| compound | symmetry | system | method | result |
|---|---|---|---|---|
| chalcopyrite ZnSnP2 | - | C atom occupying a P lattice site (C(P)) | r2SCAN with HSE06 band edges | acceptor level (0/-) above E_v 0.04 eV; acceptor level (0/-) below E_c 1.63 eV |
| SrAgP | P6_3/mmc, no. 194 | Fe atom occupying an Ag lattice site (Fe(Ag)) | r2SCAN with HSE06 band edges | number of unpaired electrons in the +1 charge state 4; number of unpaired electrons in the 0 charge state 3 |
| h-BN | P6_3/mmc, no. 194 | Be-C pair (Be(B)–C(N)) | PBE0 | pairing energy for Be(B)^0 + C(N)^+ -> (Be(B)–C(N))^+ (energy cost of separating the pair) 0.64 eV; pairing energy for Be(B)^0 + C(N)^0 -> (Be(B)–C(N))^0 (energy cost of separating the pair) 0.42 eV; pairing energy for Be(B)^- + C(N)^0 -> (Be(B)–C(N))^- (energy cost of separating the pair) -0.78 eV; pairing energy for Be(B)^- + C(N)^- -> (Be(B)–C(N))^2- (energy cost of separating the pair) -1.84 eV |
| (100)-oriented Zr3Si surface | P4_2/n, no. 86 | Zr-terminated, with Si and Zr beneath | r2SCAN | outward shift δz of outer Zr atoms with respect to mid-slab -0.13 Å |